Calculated properties

the scandium bismuth telluride Sc2BiTe (space group P6_3/mmc, #194) was studied in r2SCAN, quasi-harmonic to first order, where its c-axis CTE at 300 K (r2SCAN) equals 13.9 10⁻⁶/K.